DFT results

## Ni₃Mn₃PtFe (Pm)
DFT-PBEsol results
remark: doubtful: the cell and its end members may not have kept one structure
excess enthalpy over a mechanical mixture of P-6m2 FePtNi₆ and P-6m2 FePtMn₆: 109.4 meV atom⁻¹